When the reaction Zn-O + CH3OH → Zn-OCH3 + H-O of one molecule with one Zn-O bond in amorphous InGaZnO$_{4}$ network (at one 1.99 Å bond picked as typical, with the attacked Zn bonded to 5 O, and the leaving O to 3 Zn and 1 Ga at angles of 101°, 105° and 132° to the bond, at the transition state) is calculated with r²SCAN+rVV10 (remark: a learned potential made the glass; other bonds change too; a higher saddle may lie on the way), the Bader charge of the attacked Zn is 1.28 e, the Bader charge of the leaving O is -1.28 e, the Bader charge of the molecule's O is -1.20 e and the Bader charge of the transferred H is 0.64 e. When the reaction Zn-O + H2 → Zn-H + H-O of one molecule with one Zn-O bond in amorphous Zn$_{2}$SiO$_{4}$ network (at one 3.4 Å bond picked for a low transition state, with the attacked Zn bonded to 3 O, and the leaving O to 1 Si and 1 Zn at angles of 107° and 120° to the bond, with the molecule beside it, before it reacts) is calculated with r²SCAN+rVV10 (remark: a learned potential made the glass; other bonds change too), the Bader charge of the attacked Zn is 1.31 e, the Bader charge of the leaving O is -1.51 e, the Bader charge of the molecule's attacking H is -0.03 e and the Bader charge of the transferred H is 0.04 e.